First-principles data

## tetragonal Ir2ZrHfAs2 in P-4m2
r²SCAN results
remark: doubtful: the gap is so narrow that the bands may be inverted
hole effective mass m_h* harmonically averaged over directions: 0.124 m0